The O_{C}-H_{i} associate in 4H-SiC (4H polytype, charge 0, spin 1/2, on the quasi-cubic site of C, about C1 symmetry, nucleus: C with 4 Si at 1.88 to 1.89 Å, 4.66 Å from the atom with the most spin) was studied in DD-PBE0 on HSE06 geometries (remark: this charge is never the stable one; rough, as it's sensitive to the k-mesh), where its A_iso(¹³C) equals 16.3 MHz and its dipolar part of the ¹³C hyperfine interaction, (A∥ − A_iso)/2 equals 1.36 MHz.